| Crystal | Symmetry | Case | Method | Remark | Result |
|---|---|---|---|---|---|
| amorphous Al2O3 with 7.2 OH per nm² | - | full inhibitor layer of ethanethiol (bound by EtSH + OH* → C2H5S* + H2O), 1.11 nm² cell, 4.5 molecules per nm² | optB88-vdW//r2SCAN+rVV10 | r2SCAN+rVV10 missed its lab check on layers' densities and losses; one patch of a glass that a learned potential made; the full layer is unfavourable at 200 °C and 100 Pa; the slab has a lower form | total reaction energy of the layer divided by its number of molecules 0.10 eV; reaction energy for refilling the vacancy left by the most weakly bound molecule 0.05 eV |
| gas-phase dissociation CoCl2(NMe3) → CoCl(NMe3) + Cl | - | - | ωB97M-V//ωB97X-D3(BJ) | not checked against measurements | bond dissociation energy at 0 K 3.77 eV |
| 4H-carborundum | - | Fᵢ center, 4H polytype, charge +1, Cs symmetry, atom: the defect's F, with 1 C and 1 Si as neighbours | r2SCAN | - | Einstein frequency along the stiffest axis (all other atoms fixed) 752 cm^-1; Einstein wavenumber along the intermediate principal axis (all other atoms fixed) 303 cm^-1; lowest vibrational wavenumber from the single-atom partial Hessian (all other atoms frozen) 159 cm^-1 |
| step-free, uncovered IrAl(110) surface (CsCl prototype) | - | A = 101 Å² per surface cell | LAK + Boltzmann transport | the same calculation in r2SCAN missed its lab check on pure metals | diffuse scattering fraction 1 - p (0 for specular scattering) 0.285; resistivity size-effect coefficient per surface, Δρ × t, thick-film limit, average over current directions 13.90 μΩ cm nm; (ρ_film − ρ_0)·t/2 for a thick film with two identical surfaces, j ∥ [001] 1.62 μΩ cm nm; (ρ_film − ρ_0)·t/2 for a thick film with two identical surfaces, j ∥ [1-10] 26.55 μΩ cm nm; 1 - p, unrelaxed (0 for a specular surface) 0.304; (ρ − ρ_bulk)·d per surface of a thick film in the fully diffuse limit 48.82 μΩ cm nm |
| wz-AlN:La (25 at.% of cations) with La in unbroken [0001] columns | - | Al₃₆La₁₂N₄₈ cell at zero stress, most favorable ferroelectric switching path found without constraints in 48 formula units | r2SCAN+rVV10 | not checked against measurements | energy barrier to polarisation reversal, ΔE_b 65.1 meV per formula unit |
| HfCp2Me2 adsorbed on β-Si3N4(0001) with 6.0 F and 6.0 NH per nm² | - | coverage 0.67 per nm², reacted: split into HfC11H13F (with F from the surface, unbound) and CH3 (on Si), 1 Hf-C bond opened | r2SCAN+rVV10 | not checked against measurements; other products may be lower | E_ads for reactive adsorption from the gas phase (negative if exothermic) -1.49 eV |
| polar orthorhombic (Pca21) Hf0.5Zr0.5O2 with Mg on 3.12% of the cation sites and compensating vacancies on 1.56% of the O sites | - | (001) film at -1% biaxial strain, one quasi-random Zr16Hf15MgO63 cell | r2SCAN+rVV10 | not checked against measurements | lattice parameter a 5.189 Å; unit-cell dimension along the b axis 4.988 Å; unit-cell dimension along the c axis 5.107 Å |
| the reaction Al(N(CH3)2)(CH3)2* → Al(N(CH3)2)(CH3)* + CH3* on Mo(111) | - | - | RPBE//rev-vdW-DF2 | this method puts whole depositions too far uphill | reaction energy relative to isolated adsorbed species, without coadsorbate interactions 0.00 eV |
| single interstitial Al atom in a-MgAl₂O₄ | - | charge state +3, averaged over cells | r2SCAN | a learned potential made the glass | q_Bader(Al) at the starting point of migration 2.58 e; total magnetic moment in the initial state of migration 0 Bohr magnetons; nearest-neighbour distance of Al in the initial state of migration 1.76 Å; E_strain of the glass (initial state of migration) 8.27 eV |
| cleavage of the PH–OH bond in gas-phase PH(OH) | - | - | PBE0-D3(BJ)//ωB97X-D3(BJ) | not checked against measurements | bond dissociation energy at 0 K 3.74 eV |
| bixbyite indium sesquioxide | - | Va_O–Va_In pair, charge 0, spin 1/2, on the In site with 6 O at a mean 2.19 Å, about C1 symmetry, nucleus: In with 6 O at 2.05 to 2.28 Å, 2.28 Å from the atom with the most spin | PBEsol on HSE06 geometries | this charge is never the stable one; the sign means little, as η is near 1 | indium-115 quadrupole coupling constant eQV_zz/h 175 MHz |
| hexagonal La2O3 | P-3m1 | vacancy of La, net spin 1 μB at charge -2 and 0 μB at charge -3 | HSE06 | one charge is never the lowest (negative U) | total mass-weighted distortion ΔQ (-2/-3) 3.97 amu^½ Å; maximum atomic displacement between charge states -2 and -3 0.29 Å |
| gas-phase reaction W(NtBu)2(NEtMe)2 → W(NtBu)2(NEtMe) + NEtMe | - | - | a collision-limit estimate on PBE0-D3(BJ) | not checked against measurements | upper limit of log10 k∞ (k∞ in s⁻¹) at 200 °C -17.1; upper limit of log10 k∞ (k∞ in s⁻¹) at 300 °C -10.4; upper limit of log10 k∞ (k∞ in s⁻¹) at 400 °C -5.8 |
| amorphous In-Ga-Zn oxide (In:Ga:Zn = 3:1:1) | - | O atom (bonded to 2 In and 1 Ga; 3.68 Å from the defect) at interstitial H (charge -1; as a hydroxyl; nearest metals In at 2.5 Å, In at 2.6 Å, In at 2.7 Å, Zn at 2.8 Å and In at 2.8 Å) | r2SCAN | not checked against measurements; a learned potential made the glass; metals trap two of the electrons, and in HSE06 such forms are almost never as stable as charge +1; includes a lasting rearrangement of the glass; without the cell's charged background, about 0.2 eV higher per unit of positive charge; with the core hole its sign may differ | initial-state O 1s core-level shift (CLS) from the mean O binding energy in the defect-free film -0.03 eV; O 1s binding energy shift in the initial-state approximation, relative to the same atom without the defect -0.08 eV |
| CsCl-type MgLu | - | r2SCAN-relaxed structure | r2SCAN + SOC + Boltzmann transport with a constant mean free path | the same calculation in r2SCAN missed its lab check; the mean Hall coefficient's sign depends on the scattering that is assumed | ordinary low-field Hall coefficient R_H at 295 K (negative for electrons) 0.088 ×10⁻¹⁰ m³/C |
| wurtzite AlN with 8.33% Zn and 8.33% Zr on the cation sublattice | - | (0001) thin film under +2% biaxial strain, one quasirandom Al₄₀Zn₄Zr₄N₄₈ supercell | r2SCAN+rVV10 | - | mean Z*_⊥(N), perpendicular to c -2.63 e; mean Z*_33 of N (3 ∥ c) -2.85 e |
| bare AlN(10-10) | - | band of the symmetric N-C stretch of CH3 bonded to N (mixed with the rock of CH3 bonded to N; one mode per cell) at the reacting site after the step SiMe3(NMe2) → SiMe3* + NMe2*, 0.9 nm² cell | PBEsol | not checked against measurements; the product may have lower forms; rough, from few k-points | in-plane IR intensity per cell (x + y) 31 km/mol |
| the reaction CH3C(CH2)CH2* → tmm* + H* on Mo/N-terminated β-Mo2N(001) | - | tmm: trimethylenemethane | RPBE//rev-vdW-DF2 | not checked against measurements; the program warned about an electronic state | reaction energy relative to isolated adsorbed species, without coadsorbate interactions -0.26 eV |
| Cu(111) (clean) vs. a-TiO₂ (4.1 OH nm⁻²) | - | initial uptake of HfI4 with no inhibitor, precursor gas at 10 Pa | transition-state theory on optB88-vdW//r2SCAN+rVV10 (no better than guessing on published processes) | r2SCAN+rVV10 missed its lab check on sticking probabilities; first steps on ideal surfaces, not a film's selectivity; one patch of a glass that a learned potential made; this approach missed its lab check on selectivity; uptake on Cu(111) may be too high; uptake on TiO2 may be too high | log10(R_Cu(111)/R_TiO₂) for uptake at 150 °C 0.0; log10(R_Cu(111)/R_TiO₂) for uptake at 250 °C 0.0; log10(R_Cu(111)/R_TiO₂) for uptake at 350 °C -0.8 |
| a single Rh adatom at a B step (with a triangular microfacet), with Ti in every second site of its edge, of Rh(111) | - | - | transition-state theory on PBEsol | the same calculation in r2SCAN+rVV10 missed its lab check on barriers; the adatom is metastable, as it's lower once it enters or rearranges the surface; the added element's arrangement is assumed | single-path rate of terrace migration by hopping at 25 °C 8.7e+08 s⁻¹; single-path rate of terrace migration by hopping at 100 °C 4.2e+09 s⁻¹; single-path rate of terrace migration by hopping at 250 °C 2.5e+10 s⁻¹; single-path rate of terrace migration by hopping at 400 °C 6.9e+10 s⁻¹ |
| clean (100) surface of TiN | - | reaction [C6H3N3]H* + RuO4 → [C6H3N3]ORuO2(OH)* at a full inhibitor layer of benzotriazole (bound by benzotriazole → C6H4N3* + ½ H2; 5.0 per nm²), less one molecule per cell,, 1.78 nm² supercell | optB88-vdW//r2SCAN+rVV10 | not checked against measurements | apparent activation energy relative to the separated reactants 0.24 eV; energy of the adsorbed products relative to the separated reactants -1.35 eV |
| bulk YF3 | Pnma | etch reaction YF3(s) + PMe3(g) → YF3(PMe3)(g) | HSE06-D3(BJ)//r2SCAN+rVV10 | only r2SCAN+rVV10 has a lab check's verdict | overall reaction energy per atom removed 3.23 eV |
| clean Ge(001)-(2×1) apart from the reaction site | - | reaction Cl* + H* → HCl(g) (recombinative desorption) at the two atoms of one dimer (Ge-Cl and Sn-H), 2.56 nm² surface cell | transition-state theory on r2SCAN+rVV10 | this method missed its lab check on barriers; the products lie above the transition state | log10(k/s⁻¹) at 300 °C 0.9; log10(k/s⁻¹) at 400 °C 2.7; log10(k/s⁻¹) at 500 °C 4.0 |
| gas-phase dissociation SiMeI2⁺ → SiI2⁺ + CH3 | - | - | ωB97M-V//ωB97X-D3(BJ) | not checked against measurements | dissociation energy D_0 3.90 eV |
| GaN(10-10) slab with 6.1 HF per nm² adsorbed on its originally bare surface | - | removal of one surface atom as NH3(g), 0.99 nm² surface cell | RPBE//r2SCAN+rVV10 | not checked against measurements; an upper bound | energy cost of removal at the easiest site found, with any ligands abstracted from the surface 4.68 eV |
| cubic cobalt metal | Fm-3m | self-supporting film (orientation (110), thickness 0.73 nm), 6-atomic-layer-thick film | PBEsol | - | DOS at E_F 0.969 states/(eV atom) |
| NbOI₂-type NbOCl₂ monolayer | - | under +1% biaxial strain, relaxed from a polar initial structure | r2SCAN+rVV10 | not checked against measurements | 2D stress along the metal-oxygen chain axis (positive if tensile) 1.14 N/m; 2D stress along the halogen-bridged axis (positive if tensile) 0.78 N/m |
| the reaction Ru(Me-amd)* + O* → Ru(CH3NC(CH3)NCH2)* + OH* on Ru(10-15) | - | Me-amd: N,N'-dimethylacetamidinate | rev-vdW-DF2 | this method missed its lab check | transition-state energy relative to the separately adsorbed reactants 1.58 eV |
| diamond cubic elemental silicon | Fd-3m | Cᵢ–B_Si pair, global-minimum configuration found for each charge state | r2SCAN | one charge would lose its carrier to a band | (-1/0) defect level above the top of the valence band 0.82 eV; pressure coefficient of the energy separation from the VBM up to the (0/-1) level -13 meV/GPa; d(E_C − E_T)/dp, 0/-1 level -5 meV/GPa |
| gas-phase reaction BMe2(NCO) → BMe2 + NCO | - | - | PBE0-D3(BJ) | - | d(B-N) to the leaving ligand in the reactant 1.431 Å; total WMBO to the leaving ligand 1.09; relaxed bond stiffness (inverse compliance) of the bond being cleaved 458 N/m; net Bader charge on the leaving group in the reactant -0.81 e; D_e (frozen fragment geometries) 584 kJ/mol |
| single Ta adatom on free-standing monolayer h-BN with an H-terminated six-atom ring vacancy (6 rim atoms, one H each) | - | - | RPBE on r2SCAN+rVV10 geometries | not checked against measurements; a trap on the path costs more to leave; leaving the opening costs more | through-sheet diffusion barrier from where the atom lands 0.12 eV |
| silicon–rhodium neutral-atom pair in isolation | - | lowest electronic state found, relative to the separated-atom limit | scalar-relativistic LDA | not checked against measurements | two-body interaction energy at 1.8 Å separation -5.126 eV; two-body interaction energy at 2 Å separation -5.956 eV |